First-principles data

According to HSE, Si (space group C2/m) (+1.2% biaxial strain in the (010) plane) has a maximum first-shell Si–neighbour separation r_max of 2.432 Å and an out-of-plane strain ε_⊥ for the (010) orientation of -0.533 %. According to r²SCAN, Na3GaTe4 (space group I-42m) has a mean atomic volume of 37.5 Å³/atom. According to LDA, Ti3Mo5 (space group P4/mmm) (-1.2% biaxial strain in the (110) plane) has an average DOS within approximately ±0.2 eV of the Fermi level of 1.054 states/eV per atom. At the GGA-PBEsol level, SrSnO3 (space group Imma) (+2.4% uniaxial strain along [010]) (remark: doubtful) shows a hole effective mass (harmonic mean over directions) of 1.665 mₑ. According to GGA-PBEsol, CsHgTlCl6 (space group P312) has a ΔH_f of -1.02 eV atom⁻¹. At the MACE-MPA-0 (machine-learned potential) level, Pd4Si (space group P4/nmm) shows a bulk modulus K of 154 GPa. As measured, Pd4Si (amorphous) has a bulk modulus of 182 GPa (298 K, derived from measured elastic constants). According to MACE-MPA-0 (machine-learned potential), CoCu3 (space group I4/mmm) (remark: without LO-TO splitting) has a highest phonon wavenumber at q = 0 (without LO–TO splitting) of 231 cm-1. According to r²SCAN, HfTiZr2O2 (space group P1) has a cell parameter a of 6.010 Å, a cell parameter along the b axis of 6.013 Å, a cell length c of 6.367 Å, a ρ_calc of 8.173 g cm⁻³, a mean NN distance of 2.237 Å and a distance from zirconium to the closest atom in its first coordination shell of 2.253 Å. At the r2SCAN+rVV10 level, C12H24N2S2 (space group P-1) shows a conduction-band effective mass of 3.46 mₑ. At the r²SCAN level, Pt5CuP (space group P4/mmm) (on the lattice of Pt5AgP) shows a mean NN distance of 2.550 Å and a Cu-site bond length averaged over the 12 nearest neighbours of 2.815 Å. At the GGA-PBEsol level, Mn5Co6Ge (space group Immm) (-2% uniaxial strain along [001]) shows a theoretical VBM–CBM gap of 0.00 eV. According to HISS, TaAs (space group I4_1md) (-2% uniaxial strain along [100]) has a ΔE vs. the undeformed cell of 5.000 meV atom⁻¹ and a uniaxial stress σ (positive in tension) of -3.230 GPa. At the r²SCAN level, V3FeN (space group Cmcm) shows a ΔH_f of -0.55 eV atom⁻¹. At the r2SCAN+D3(BJ) level, C4H8I4Sn (space group P-42_1c) (+1% biaxial strain in the (110) plane) shows a theoretical lowest direct bandgap of 3.366 eV. At the PET-OMat-S (machine-learned potential) level, PdNiAuIn (space group Pmmm) (remark: without LO-TO splitting) shows a highest phonon wavenumber at q = 0 (without LO–TO splitting) of 190 cm-1. At the SevenNet-l3i5 (machine-learned potential) level, PbGeAs2O8 (space group C2/m) shows a bulk modulus K of 60 GPa. According to GGA-PBEsol, CrFe5Pd2 (space group I4/mmm) (on the lattice of CrFe5Cu2) (remark: doubtful) has a theoretical VBM–CBM gap of 0.00 eV. At the PET-OMat-S (machine-learned potential) level, Sr3V2Se7 (space group I4/mmm) (at 4.5 GPa) shows a mean atomic volume of 23.9 Å³/atom. At the rVV10 level, Ga2Se2Te (space group R3m) shows a min. optical phonon freq. at Γ (imag. as negative) of -70.77 cm-1. According to TM, AuCu3 (space group P4/nmm) has a power reflection coefficient at 589 nm of 69.36 %, a RI at 589 nm of 1.295, an Im(ñ) at 589 nm of 3.411, a RI at 193 nm of 1.284 and an Im(ñ) at 193 nm of 1.503. According to r²SCAN, LaRuGeSi (space group P2_1/m) has a Debye temperature (elastic) of 355.1 K. According to r²SCAN, WCo4Rh4 (space group Cm) (+2% biaxial strain in the (100) plane, other dimensions held) has a magnetic moment per atom of 0.96 Bohr magnetons per atom. According to r²SCAN, Ba2MnTaO6 (space group Fm-3m) (on the lattice of Ba2YbTaO6) has an average DOS within approximately ±0.2 eV of the Fermi level of 0.168 states/eV per atom, a spin polarization near the Fermi level of 100 % and a maximum local spin moment of 3.936 μ_B. According to GGA-PBEsol, EuAgAl3 (space group I4mm) has a magnetic moment per atom of 1.37 Bohr magnetons per atom.